First-principles data

- MnFeCo3Pd3 (space group Pmmm, #47), in the MnFeCo3Ni3 lattice: GGA-PBE net magnetic moment μ 0.97 μ_B/atom
- BaCoSO (space group Cmcm, #63), -1% (100) biaxial strain: WC net magnetic moment μ 0.75 μ_B/atom
- Ti4Co5Ni (space group P4/mmm, #123): GGA-PBE (remark: doubtful) net magnetic moment μ 0.37 μ_B/atom
- HfZrMo2O8 (space group C222): GGA-PBE net magnetic moment μ 0.30 μ_B/atom